Computed values

compound & symmetry & system & method & remark & result \\
\hline
Ni$_{7}$Ag & Fm$\bar{3}$m & - & r²SCAN & - & density of states within about 0.4 eV of the Fermi energy 1.192 states/eV per atom; spin polarization near the Fermi level -75.96 %; maximum local spin moment 0.807 μ_B \\
rhombohedral LaAlO3 & R-3c & Y substituting for La, 1 in 8 & SevenNet-l3i5 (machine-learned potential) & - & substitution energy 0.41 eV \\
A15 Cr$_{3}$Si & - & Si$_{\mathrm{Cr}}^{0}$, 32 atoms per supercell & PW91 & - & density of states within about 0.4 eV of the Fermi energy 0.735 states/eV per atom \\
ScGaAlInO6 & R3 & neutral Al-on-Sc antisite, 40-atom cell & HSE03 & - & theoretical largest spacing between adjacent energy levels near the Fermi level 4.541 eV; theoretical occupied-unoccupied gap 4.541 eV \\
HfSnS$_{2}$Se$_{2}$ & Pm & Se$_{\mathrm{Sn}}^{0}$, 24-atom host supercell, chemical potentials taken from the elemental phases & PBE+D3(BJ) & - & formation enthalpy 1.34 eV \\
Ba$_{2}$ScCAs & P$\bar{6}$m2 & (11$\bar{2}$0) facet, 4.2 Å thin film & GGA-PBE & - & E$_{surf}$ 0.33 J/m^2 \\
CdZn5Te6 & P1 & neutral Te vacancy (site 1 of 6), 24-atom cell, from the pure elements & GGA-PBEsol & - & formation enthalpy 3.04 eV \\
Fe$_{2}$CoNi & Pmmm & - & r²SCAN & doubtful: it includes the strain energy of another functional's geometry & heat of formation -0.02 eV per atom \\